At the Stillinger-Weber (force field) level, Cd5SSe4 in R3m shows an arithmetic mean of the Voigt and Reuss shear moduli of 32.99 GPa, a VRH-averaged elastic modulus E of 82.48 GPa, a c11 of 101.7 GPa, a c12 of 33.40 GPa, a c13 of 29.87 GPa and a c33 of 105.2 GPa. According to PBEsol, Ba3Zn2O5 in Immm has an arithmetic mean of the Voigt and Reuss shear moduli of 38.60 GPa, a VRH-averaged elastic modulus E of 101.5 GPa, a νH of 0.314, a longitudinal sound velocity vl (polycrystalline) of 4.761 km s⁻¹ and a transverse sound velocity vt of the polycrystalline aggregate of 2.477 km s⁻¹. At the PET-OMat-S+D3(BJ) (machine-learned potential) level, BaSb2O6 (barium antimonate) in Pbam shows an arithmetic mean of the Voigt and Reuss shear moduli of 72.47 GPa, a VRH-averaged elastic modulus E of 182.3 GPa, a νH of 0.258, a longitudinal sound velocity vl (polycrystalline) of 5.929 km s⁻¹, a transverse sound velocity vt of the polycrystalline aggregate of 3.386 km s⁻¹ and a θD from the mean sound velocity of 465.7 K. At the PET-OMAD-S (machine-learned potential) level, Hf2GaC in P63/mmc shows an arithmetic mean of the Voigt and Reuss shear moduli of 90.09 GPa, a VRH-averaged elastic modulus E of 220.3 GPa, a c11 of 261.3 GPa, a c12 of 74.81 GPa, a c13 of 76.88 GPa and a c33 of 216.1 GPa. According to MACE-MPA-0 (machine-learned potential), double perovskite LiLa2NbO6 has an arithmetic mean of the Voigt and Reuss shear moduli of 48.85 GPa, a VRH-averaged elastic modulus E of 125.6 GPa, a νH of 0.285, a longitudinal sound velocity vl (polycrystalline) of 5.240 km s⁻¹, a transverse sound velocity vt of the polycrystalline aggregate of 2.872 km s⁻¹ and a θD from the mean sound velocity of 402.6 K. At the EAM (force field) level, Ta3Pd in Pm-3n shows an arithmetic mean of the Voigt and Reuss shear moduli of 48.31 GPa, a VRH-averaged elastic modulus E of 132.9 GPa, a c11 of 301.4 GPa, a c12 of 116.7 GPa, a c44 of 30.34 GPa and a νH of 0.376. According to MACE-MPA-0 (machine-learned potential), Ba3SrNi4Si4 in I4mm has an arithmetic mean of the Voigt and Reuss shear moduli of 12.44 GPa, a VRH-averaged elastic modulus E of 32.38 GPa, a highest Γ-point phonon frequency of the simulation cell of 296.2 cm^-1, a mixing energy relative to BaNiSi and SrNiSi in the P4/nmm structure of 8.729 meV per atom, a νH of 0.301 and a longitudinal sound velocity vl (polycrystalline) of 3.158 km s⁻¹. At the rigid-ion Morse (force field) level, Ba2SrTi3O9 in P3m1 (remark: doubtful) shows an arithmetic mean of the Voigt and Reuss shear moduli of 89.52 GPa, a VRH-averaged elastic modulus E of 227.3 GPa, a c11 of 311.1 GPa, a c12 of 104.0 GPa, a c13 of 78.62 GPa and a c33 of 334.9 GPa.